Calculated properties

Compound  Space group  Case  Functional  Remark  Result
(2×1) Si(100) with Br on every dimer atom, one each  -  etch step (*Si)2SiBr2 + Br(g) → (*Si)SiBr3 + *Si• (Br• breaking the Si-Si back bond; once the site has reacted with 1 Br2), surface unit cell of 1.18 nm²  rev-vdW-DF2//r2SCAN+rVV10  r2SCAN+rVV10 missed its lab check on barriers; a barrierless path may exist; a lower path may exist; includes the strain of a crowded layer; one ligand starts as a bridge to another atom; other bonds change too; semilocal DFT tends to lower or remove radicals' barriers; the saddle covers only part of the step; without the halogen atom's spin-orbit coupling  ΔETS (relative to the separated reactants) -0.04 eV
O-site N in amorphous In-Ga mixed oxide ([In]:[Ga] = 2:1)  -  O site, d(O–Ga) = 1.85, 1.87 Å and d(O–In) = 2.30 Å in the pristine structure, EF = E_CBM, chemical potentials from ½N₂ and ½O₂  HSE06  a learned potential made the glass; not checked against measurements, and a related check on crystals missed; a single hole may be bound too weakly; one site in one model; may include the glass's own relaxation  charged-state formation energy (q = 0) 4.46 eV
reaction MoCp(CO)2(NO)(g) + 2 O3(g) → Mo(s) + 3 CO2(g) + HCN(g) + 3 CO(g) + 2 H2(g)  -  -  RPBE//rev-vdW-DF2  this method missed its lab check, putting depositions too far uphill  electronic energy change of the reaction, ΔE -12.20 eV; reaction Gibbs energy at 200 °C with all gaseous species at partial pressures of 1 bar -16.68 eV; reaction Gibbs energy at 300 °C with all gaseous species at partial pressures of 1 bar -17.51 eV; reaction Gibbs energy at 400 °C with all gaseous species at partial pressures of 1 bar -18.34 eV
TaC  Fm-3m  Ti migration by the vacancy mechanism, on Ta's site, paired with a vacancy of Ta  optB86b-vdW on r2SCAN geometries  the same calculation in r2SCAN missed its lab check  activation energy of diffusion at a fixed vacancy concentration 5.54 eV
Pd₅InSe  P4/mmm, no. 123  r2SCAN-optimized geometry  r2SCAN + SOC + Boltzmann transport with a constant mean free path  not checked against measurements  three-axis-averaged transverse orbital Δρ/ρ(0) at Bℓ = 100 T nm (ℓ the mean free path) 1.4 %; three-axis-averaged transverse orbital Δρ/ρ(0) at Bℓ = 1000 T nm (ℓ the mean free path) 39 %; orbital magnetoresistance with field parallel to current (average of three axes, B times mean free path = 100 T nm) 0.74 %; orbital magnetoresistance with field parallel to current (average of three axes, B times mean free path = 1000 T nm) 16 %
ordered In₀.₇₅Al₀.₂₅As  P-43m, no. 215  Ni_In, ordered phase of the alloy  DD-RSH-CAM  this charge state isn't settled  Ni–As nearest-neighbour bond length for charge -1 2.48 Å; displacement of Ni from the lattice site in charge state -1 0.12 Å
gas-phase dissociative electron attachment e⁻ + SiMe3(NC4H8) → SiMe2(NC4H8) + CH3⁻  -  ligand: pyrrolidino  PBE0-D3(BJ)//ωB97X-D3(BJ)  not checked against measurements  reaction threshold energy from thermochemistry at 0 K 3.78 eV
an isolated pair of neutral Co and W atoms  -  lowest electronic state found  scalar-relativistic r2SCAN  -  highest occupied molecular orbital energy at a separation of 0.7 Å -3.84 eV; highest occupied molecular orbital energy at a separation of 0.8 Å -4.64 eV; highest occupied molecular orbital energy at a separation of 0.9 Å -4.51 eV; highest occupied molecular orbital energy at a separation of 1 Å -4.42 eV; highest occupied molecular orbital energy at a separation of 1.1 Å -3.66 eV; highest occupied molecular orbital energy at a separation of 1.2 Å -3.81 eV
cyclo[CH₂CH₂CH₂CH₂CH]_ads → cyclo[CH₂CH₂CH₂CHCH]_ads + H_ads at the cobalt (0001) surface  -  -  rev-vdW-DF2  not checked against measurements  ΔrE for separately adsorbed species -0.40 eV
bare tungsten(110)  -  reaction Hf(NEtMe)4 → Hf(NEtMe)3* + NEtMe* (Hf(NEtMe)4 = tetrakis(ethylmethylamido)hafnium) at a full inhibitor layer of (dimethylamino)trimethylsilane (bound by SiMe3(NMe2) → SiC5H14N* + ½ H2; 2.0 per nm²), at a gas pressure of 10 Pa, in a 1.48 nm² simulation cell  transition-state theory on optB88-vdW//r2SCAN+rVV10  not checked against measurements; its electronic state is in doubt; the inhibitors move aside, over an unknown barrier; the product can fall back, so it assumes a further step that takes 1 s; with estimated vibrations  log10 of the site-normalized net reaction rate in s⁻¹ at 150 °C, with competing channels neglected -25.7; log10 of the site-normalized net reaction rate in s⁻¹ at 250 °C, with competing channels neglected -24.7; log10 of the site-normalized net reaction rate in s⁻¹ at 350 °C, with competing channels neglected -24.0
Ni₂Si  Pnma, no. 62  Cᵢ, in 1 bar CH₄ + 1 bar H₂, provided no compound precipitates  PBEsol on rescaled r2SCAN geometries  not checked against measurements  log10 of the carbon solubility (atoms per host atom) at 100 °C -45.6; log10 of the carbon solubility (atoms per host atom) at 400 °C -23.2; log10 of the carbon solubility (atoms per host atom) at 800 °C -12.6
SiGe (F-43m) with Ga replacing 0.926% of the Si atoms (2.2×10²⁰ cm⁻³)  -  periodically doped ordered alloy, neutral impurities, r2SCAN cell parameters from before doping, excluding SOC  r2SCAN  not checked against measurements  εv − εF 0.132 eV; depth of EF below the CB edge 0.881 eV
the intermediate in the aqueous oxidation of the Si-Si bond of SiH-Si across the dimer of a nine-atom cage cut from Si(100) and capped with H (a cluster model of silicon) by H2O2  -  3 further explicit waters, etchant at 1 mol/L, multistep oxidation; at this point: with the bond whole  B3LYP-D4/C-PCM  -  d(Si–Si) for the bond to the leaving group 2.379 Å
Fe in place of Ti paired with a vacancy of O at the head-to-tail 90° domain wall on (101) in tetragonal PbTiO3  -  charge +1, defect at (0.5, 0.5, 0.5) and (0, 0.5, 0.5) of the non-polar parent's cell, one defect per 89 Å² of wall  r2SCAN+rVV10  not checked against measurements; the periodic cell distorts the wall's potential step; uncorrected for its images' field, which can attract the wall; a lower bound  overall activation energy for the domain wall to cross the defect, easier direction 0.163 eV; overall barrier to wall passage through the defect, higher-barrier direction 0.302 eV
Si₃Ge (space group P-4m2) with substitutional P occupying 2.08% of the Ge sublattice (2.5×10²⁰ atoms/cm³)  -  periodically doped ordered alloy, neutral impurities, r2SCAN cell parameters from before doping, excluding SOC  TASK on r2SCAN geometries  the same calculation in HSE06 missed its lab check  calculated bandgap shift upon doping, measured between the host-like band edges -0.030 eV
single Pd adatom on Ru(0001), with a quarter layer of O in hcp hollows (2×2)  -  unreacted adsorbed state  r2SCAN+rVV10  this method missed its lab check; the slab's magnetism may be an artefact  atomic binding energy to the surface, referenced to the atom in vacuum (positive if bound) 3.69 eV